According to GGA-PBEsol, LaPt2Pb2 (P4/nmm) has a V/N of 24.0 Å^3/atom.

At the GGA-PBEsol level, Ga4As3F3 (Cm, no. 8) shows a V/N of 18.6 Å^3/atom.

According to HSE, Pb4CdS3Se2 (I4/mmm) (-1.2% uniaxial strain along [001]) has a computed bandgap of 0.88 eV.

At the LDA level, CaZn2O3 (Immm) shows a V/N of 11.0 Å^3/atom.

At the GGA-PBEsol level, GeHfO3 (P4mm) (remark: doubtful: two programs disagree under PBEsol) shows a refractive index n (λ = 193 nm) of 2.169.

At the HSE level, CoLa2Ba (R-3m, no. 166) shows a Debye temperature (elastic) of 116.7 K.

According to vdW-DF-cx, InBi2S4Cl (C2/m, no. 12) has a Hill shear modulus of 30.48 GPa, an aggregate Young's modulus Y (VRH) of 77.81 GPa, a Poisson's ratio (Hill) of 0.277, a longitudinal wave velocity of the polycrystalline aggregate of 3.986 km s⁻¹ and a polycrystalline shear wave velocity of 2.215 km s⁻¹.

At the r²SCAN level, Zn5MgSe2Te4 (P3m1, no. 156) shows an electron band mass of 0.15 m0.

According to HSE, Pb2CdO2Cl2 (C2/m, no. 12) has a computed direct gap Eg,dir of 3.494 eV.

According to rVV10, C2H3P (Cmc21) (at 3 GPa) has a lowest zone-center optical phonon frequency (negative if imaginary) of 104.3 cm^-1.

At the WC level, Au2CuSb4 (R-3m) (remark: doubtful: it includes the strain energy of another functional's geometry) shows a ΔEf of 0.11 eV per atom.

At the HSE level, ordered CrGaSe0.5S2.5 (Cm, no. 8) (spins alternating (001) planes) shows a magnetic moment per atom of 0.00 μ_B/atom.